crystal	system	method	shortest adsorbate-surface Br(ads)···Ru(surf) contact (non-bonded) [Å]	largest Δd(Br-Si) on adsorption [Å]
SiBr4 on H-covered Ru(0001) (θ_H = 1 ML, fcc hollows)	coverage 0.99 per nm², intact	r2SCAN+rVV10	3.98	0.002